Simulation summary

LDA (VWN) predicts that ordered W₀.₅Mo₀.₅(0 1 0) (Amm2) (8.9 Å thin film) (remark: doubtful: it includes the strain energy of another functional's geometry) has a surface formation energy of 3.46 J m-2. PBEsol gives pyrite-type GeN₂ (Pa3̄) a volume of 8.6 Å³ per atom. r2SCAN+SOC predicts that bismuth at the lead position in titanium lead oxide (Ti₆Pb₂O) (P3̄m1) (1/6 substitution) has a substitution energy of 0.17 eV. PBEsol predicts that YCoGa (P-62m) has a volume of 16.9 Å³ per atom. r2SCAN+rVV10 gives iron at the platinum position (site 5 of 5) in ordered PtSe₁.₈Te₀.₂ (P1) (1/10 substitution) a substitution energy of 0.81 eV. HSE06 gives IrCo₅Ni intermetallic (I4mm) a total magnetic moment per atom of 1.62 Bohr magnetons per atom. r2SCAN+D3(BJ) gives niobium at the hafnium position in 1T-hafnium ditelluride (P3̄m1) (1/9 substitution) a density of states within about 0.4 eV of the Fermi energy of 0.299 states/eV per atom. LDA gives Co2Cu5Al (Pmm2) a total magnetic moment per atom of 0.22 Bohr magnetons per atom. r2SCAN predicts that the (110) surface of NbCo2Ga (Fm-3m) (6.2 Å film) (remark: doubtful) has a work function Φ of 4.39 eV. r2SCAN predicts that Si₂GeO₆ (Ima2) has a mean nearest-neighbour (NN) distance of germanium for a coordination number of 4 of 1.734 Å. MACE-MPA-0 (machine-learned potential) predicts that manganese at the silicon position in alpha-iron disilicide (1/16 substitution) has a substitution energy of 0.53 eV. MACE-MPA-0 (machine-learned potential) gives the (112̄0) surface of aluminum tin sulfide (AlSnS₂) (R3̄m) (6.9 Å thin film) a surface formation energy of 0.28 J m-2. PET-OMat-S (machine-learned potential) gives ZrAuAgK₂S₄ (C222) a volume of 27.0 Å³ per atom. PBEsol predicts that MgZrZn₂ intermetallic (P4/mmm) (remark: without LO-TO splitting) has a highest-frequency Γ mode without LO–TO splitting of 242 cm^-1. TPSSh gives arsenic at the silicon position in Al₂SiO₅ (Pnnm) (1/4 substitution) a computed width of the largest electronic gap close to EF of 2.057 eV, a computed occupied-unoccupied gap of 1.503 eV, a total magnetization of the cell of 1 μB and a maximum site-projected spin moment of 0.231 μB. As measured, undoped Al2SiO5 (andalusite, Pnnm) has a band gap of 9.2 eV (300 K, normal-incidence specular reflectance). PET-OMAD-S (machine-learned potential) predicts that La8Ag2Al (C2/m) has a ΔEf of -0.26 eV atom⁻¹. PBEsol predicts that the (101̄0) surface of YSc₂Pd₄In intermetallic (R3̄m) (6.7 Å thin film) has a work function Φ of 3.48 eV. r2SCAN gives Ti₆SnPb intermetallic (F4₁32) a volume of 18.1 Å³ per atom. PET-OMAD-S (machine-learned potential) gives Rh₃In intermetallic (Pmmn) a volume of 14.9 Å³ per atom. SCAN+rVV10 predicts that Au substituting for Pt (next to 1 Al, 7 Pt and 4 Zn) in Pt5Zn2Al (Pbam) (1 in 20) has a density of states within about 0.4 eV of the Fermi energy of 0.332 states/eV per atom. r2SCAN+rVV10 gives an atomically thin sheet of SnWS₂Se₂ (Cm) (2-layer-thick film) a mean distance to the closest neighbouring atom of 2.486 Å, a distance between the outermost atomic planes of 9.403 Å and an average interlayer distance d of 6.170 Å. HISS predicts that the (1 1 0) surface of RhCo intermetallic (P4/mmm) (9.2 Å thin film) (remark: doubtful: it includes the strain energy of another functional's geometry) has a surface formation energy of 1.47 J m-2. PBEsol predicts that the (1 0 0) surface of CaNi₂In₂ intermetallic (I4/mmm) (8.6 Å thin film) has a surface formation energy of 1.03 J m-2. r2SCAN+D3(BJ)-ATM predicts that Cs₃H₂F(0 0 1) (Immm) (6.5 Å thin film) has a computed VBM–CBM gap of 2.44 eV. r2SCAN gives L12 Ni₃Ge(3 1 1) (4.3 Å thin film) a density of states within about 0.2 eV of the Fermi energy of 0.997 states/eV per atom. PBEsol predicts that ScSbS₂ (C2/c) has a bulk modulus of 64 GPa. PBEsol predicts that phosphorus at the nitrogen position (next to 2 Ge and 2 Si) in SnGe₂Si₃N₈ (Imm2) (1/16 substitution) has a substitution energy of 3.39 eV. PBEsol gives a (110)-oriented film of MgRuGa intermetallic (approximately 14 Å thick, with Al on the outermost Ga sites) a mean distance to the closest neighbouring atom of 2.572 Å, a distance between the outermost atomic planes of 11.47 Å and a separation between a replacement atom and the closest atom in the rest of the thin film of 2.514 Å. PBEsol predicts that a neutral gold vacancy (10-fold site) in MgAu₅Bi intermetallic (P4/mmm) (supercell size: 28 atoms) has a density of states within about 0.4 eV of the Fermi energy of 0.375 states/eV per atom. r2SCAN predicts that the (100) surface of Cu2AlBS4 (I-4) (7.6 Å film) has a valence band maximum below the vacuum level of 5.69 eV. PBEsol predicts that the (112̄0) surface of Ir₃Co intermetallic (P6̄m2) (4.0 Å thin film) has a mean distance to the closest neighbouring atom of 2.426 Å, an extent of the slab's atomic coordinates along the surface normal of 2.495 Å and a closest atom–atom distance of 2.271 Å. r2SCAN gives ordered Ga₀.₂Al₀.₈As (I4̄m2) a volume of 22.9 Å³ per atom.